Calculated properties

Q: What does DFT (PBEsol) give for hexagonal Au1 La1 Sn1 in P6₃mc, #186?
A: The formation energy per atom is -0.90 eV per atom.

Task: estimate the r2SCAN+SOC result for trigonal Al2 C4 Nb1 Ti5 in P-3m1, #164.
Answer: formation energy per atom -0.89 eV per atom

Q: What does DFT (PBEsol) give for tetragonal Li3 Ni4 Sc8 Zn1 in I4/mmm, #139?
A: The formation energy per atom is -0.24 eV per atom.

Task: estimate the DFT (PBEsol) result for monoclinic Pd2 Sn3 Sr3 in C2/m, #12.
Answer: formation energy per atom -0.71 eV per atom

Task: estimate the hybrid DFT (HSE06) result for orthorhombic Al2 Lu1 Ni1 in Cmcm, #63 (remark: doubtful: it includes the strain energy of another functional's geometry).
Answer: formation energy per atom -0.71 eV per atom

Q: What does DFT (LDA) give for cubic As1 Rh1 Sr1 in P2₁3, #198 (remark: doubtful: it includes the strain energy of another functional's geometry)?
A: The formation energy per atom is -0.88 eV per atom.

Task: estimate the DFT (r2SCAN) result for orthorhombic Ir5 Sc6 in Immm, #71.
Answer: formation energy per atom -1.06 eV per atom

Task: estimate the DFT (PBEsol) result for monoclinic Al1 Ca2 F8 in C2/m, #12.
Answer: formation energy per atom -3.39 eV per atom

Q: What does PET-MAD-S 1.6 (machine-learned potential) give for tetragonal Ag1 Al1 Cd2 S4 in I-42m, #121?
A: The formation energy per atom is -0.89 eV per atom.

Task: estimate the DFT (r2SCAN) result for a two-dimensional crystal of monoclinic Co1 Cr3 Te8 in C2/m, #12 (1L) (remark: doubtful: it includes the strain energy of another functional's geometry).
Answer: formation energy per atom -0.23 eV per atom

Task: estimate the PBEsol+D3(BJ) result for monoclinic Al3 Mg1 Sb3 Te3 Zn2 in Cm, #8 (remark: doubtful: it includes the strain energy of another functional's geometry).
Answer: formation energy per atom -0.22 eV per atom

Task: estimate the DFT (PBEsol) result for hexagonal Ge1 Mn3 Nb2 in P6₃/mmc, #194.
Answer: formation energy per atom -0.33 eV per atom

Q: What does DFT (PBEsol) give for cubic Ba1 Ga1 Pt1 in P2₁3, #198?
A: The formation energy per atom is -0.79 eV per atom.

As measured, Pt0.3Ni0.7 (alloy, Fm-3m) has a formation enthalpy of -7.811 kJ/mol (298 K, solid solution, from solid Pt and Ni).
Task: estimate the DFT (PBEsol) result for Pt3Ni7 in Pmm2.
Answer: formation energy per atom 0.00 eV per atom

Q: What does vdW-DF3-opt1 give for orthorhombic Hg4 Se2 Te3 Zn1 in Imm2, #44 (remark: doubtful: it includes the strain energy of another functional's geometry)?
A: The formation energy per atom is -0.16 eV per atom.

Task: estimate the DFT (r2SCAN) result for monoclinic Bi2 Lu1 O8 Y1 in C2, #5.
Answer: formation energy per atom -2.19 eV per atom